At the HSE06 on r²SCAN geometries level, a Ga atom (bonded to 4 O; 3.90 Å from the defect) at an O vacancy (charge +2; the missing O was bonded to 1 In and 2 Zn; nearest metals In at 2.2 Å, Zn at 2.4 Å, Zn at 2.5 Å, Ga at 2.7 Å and Ga at 2.8 Å) in am-InGaZnO$_4$ (remark: such values missed their lab check; a learned potential made the glass; the sign means little, as η is near 1) shows a C_Q(⁷¹Ga) of 10.8 MHz. At the rev-vdW-DF2//r²SCAN+rVV10 level, the etch step (*O)3Si(OH) + HBr(g) → (*O)3SiBr + H2O(g) (HBr replacing OH) on amorphous SiO2 with 4.1 OH per nm² (at a site where one Si atom starts bonded to O at 1.59, O at 1.61, O at 1.64, O at 1.65 Å, 1.45 nm² cell) (remark: r2SCAN+rVV10 missed its lab check on barriers; a lower path may exist; one patch of a glass that a learned potential made; one site of one small amorphous model; the surface is metastable, as it has a lower form) shows a reaction barrier with respect to the adsorbed reactant of 1.38 eV, a TS energy relative to separated reactants of 0.94 eV, a reverse activation barrier relative to the adsorbed products of 0.53 eV and an overall barrier height with desorption, max(E$_j$ − E$_i$) for state j after state i of 1.38 eV.